First-principles data

Calculations on MgTi2S4 (C2/m) with HSE06 yield a theoretical direct band gap of 1.16 eV. Calculations on full-Heusler YPd2Pb with r²SCAN yield an interband part of Im ε(ω) at a photon energy of 3 eV of 10 and an interband part of Im ε(ω) at a photon energy of 5 eV of 9.6. Calculations on TaSb3S8 (R-3m) with HSE06 yield a bandgap calculated with spin–orbit coupling (SOC) of 0.00 eV. Calculations on CH8N3O3P (P21) with r²SCAN+rVV10 shifted to the HSE06 gap yield an energy at which direct absorption first reaches 1 per micrometre of 7.44 eV, a theoretical optical absorption onset relative to Eg of 0.15 eV, an energy at which direct absorption first reaches 10 per micrometre of 7.44 eV, a direct optical absorption coefficient α at λ = 589 nm of 0.00 per μm and an ideal solar cell efficiency for a 0.5 μm thick absorber with direct absorption only of 0.0 %.